{"formula": "2H-niobium disulphide", "xc": "rSCAN", "density of states within about 0.4 eV of the Fermi energy [states/eV per atom]": 0.691}
{"formula": "ScTiRuCo", "sg": "P4mm", "xc": "TM", "magnetic moment [Bohr magnetons per atom]": 0.08}